{"formula": "WS3", "sg": "P4/nmm, #129", "xc": "GGA-PBE", "volume [Å³ per atom]": 33}
{"formula": "BaHgGeSe4", "sg": "Ama2, #40", "case": "+1.8% shear strain between [001] and [010]", "xc": "PET-MAD-S 1.6 (machine-learned potential)", "strain energy per atom [meV per atom]": 0.696, "σ_shear [GPa]": 0.385}
{"formula": "Ce3ZrO8", "sg": "C2/c, #15", "case": "+3.6% biaxial strain in the (010) plane, other dimensions held", "xc": "r2SCAN0", "calculated E_g (direct) [eV]": 4.294}
{"formula": "CsCl-type YZn", "experiment": "bulk modulus 62 GPa", "xc": "GGA-PBEsol", "K_0 [GPa]": 66}
{"formula": "AgNiCu2", "sg": "R-3m, #166", "case": "on the lattice of CoNiCu2", "xc": "GGA-PBEsol", "in-plane ρ_0 × λ (⊥ c) [10⁻¹⁶ Ω m²]": 6.492, "product of resistivity and electron mean free path along the c direction [10⁻¹⁶ Ω m²]": 9.967}
{"formula": "ordered PdGe0.5Si0.5", "sg": "P21/m, #11", "case": "+2.25% biaxial strain in the (010) plane, other dimensions held", "xc": "r²SCAN", "electronic DOS in a window of about ±0.2 eV centered on the Fermi energy [states/eV per atom]": 0.265}
{"formula": "ordered HfS0.5Se1.5", "sg": "P3m1, #156", "case": "-2% biaxial strain in the (0001) plane", "xc": "MACE-MPA-0+D3(BJ) (machine-learned potential)", "lowest optical phonon frequency at Γ (imaginary shown as negative) [cm⁻¹]": 24.79}
{"formula": "ordered AlTe0.5Se0.25S0.25", "sg": "P3m1, #156", "xc": "r2SCAN+D3(BJ)", "remark": "doubtful: it includes the strain energy of another functional's geometry", "ΔE_f [eV atom⁻¹]": -0.6}